Computed values

With DFT (PBEsol), we obtain for AlRhIrTi (space group Imm2, No. 44) a calculated band gap of 0.00 eV.
With hybrid DFT (HSE06), we obtain for Al2AsN (space group Cm, No. 8) a calculated band gap of 2.25 eV.